| Crystal | Case | Theory | Remark | Result |
|---|---|---|---|---|
| a-InGaZnO (In:Ga:Zn = 1:2:1) | O vacancy holding one H (charge 0; as H on metal; the missing O was bonded to 2 In and 1 Ga; nearest metals Ga at 2.0 Å, In at 2.1 Å, In at 2.2 Å, In at 3.2 Å and Zn at 3.3 Å) | DFT (r2SCAN) | not checked against measurements; a learned potential made the glass; it may ionize in a larger cell; this form is never the stable one in HSE06 | square root of the second central moment of the full EPR spectrum due to In, Ga and H hyperfine interactions 399.5 mT; rms width of the whole ESR spectrum from In, Ga and H hyperfine coupling with the dominant nucleus omitted 120.1 mT; spin participation number divided by the number of atoms in the cell (N ≈ 170) 0.049 |
| InP | arsenic substituting for indium, net spin 1 μB at charge +1 and 0 μB at charge 0 | hybrid DFT (HSE06) | such values missed their lab check | ΔE_rel at q = +1, initial geometry q = 0 0.18 eV; HR factor, q = +1, starting at the q = 0 geometry 7.9; energy of the effective phonon mode at charge +1, 1D configuration coordinate for the +1/0 transition 22 meV; ΔE_rel at q = 0, initial geometry q = +1 0.19 eV; HR factor, q = 0, starting at the q = +1 geometry 8.1; energy of the effective phonon mode at charge 0, 1D configuration coordinate for the +1/0 transition 22 meV |